## Ta2FeRu (Fm-3m)
r²SCAN results
first-neighbor distance r(Ta–Fe): 2.70 Å
first-neighbor distance r(Ta–Ru): 2.70 Å

## C10H8CdN6S2 (Cmce)
r²SCAN+rVV10 results
first-neighbor distance r(C–H): 1.08 Å
first-neighbor distance r(C–N): 1.19 Å
first-neighbor distance r(C–S): 1.61 Å
first-neighbor distance r(Cd–N): 2.24 Å